r2SCAN+U gives the copper nickel fluoride CuNiF₆ (No. 148) an electron density of states mass of 14 m_e, an effective density of conduction states at 300 K of 1.3e+21 per cm³, a distance to the next conduction band of its spin of 1.34 eV, a distance to the conduction bottom of the other spin of 0.33 eV, a hole mass of 9.8 m_e and a hole density of states mass of 12 m_e.
r2SCAN+rVV10 predicts that C14H12CdO8S (P2/c) has an electron density of states mass of 4.2 m_e, an effective density of conduction states at 300 K of 2.1e+20 per cm³, a distance to the next conduction band of 0.00 eV, a hole mass of 13 m_e, a hole density of states mass of 12 m_e and an effective density of valence states at 300 K of 1e+21 per cm³.
r2SCAN+rVV10 gives KHgBrF2 (P21/m) an electron density of states mass of 0.59 m_e, an effective density of conduction states at 300 K of 1.1e+19 per cm³, a distance to the next conduction band of 1.60 eV, a hole mass of 6.4 m_e, a hole density of states mass of 9.8 m_e and an effective density of valence states at 300 K of 7.7e+20 per cm³.
r2SCAN gives LaMoBO₆ (No. 4) an electron density of states mass of 7.2 m_e, an effective density of conduction states at 300 K of 4.9e+20 per cm³, a distance to the next conduction band of 0.00 eV, a hole mass of 4.7 m_e, a hole density of states mass of 6.8 m_e and an effective density of valence states at 300 K of 4.5e+20 per cm³.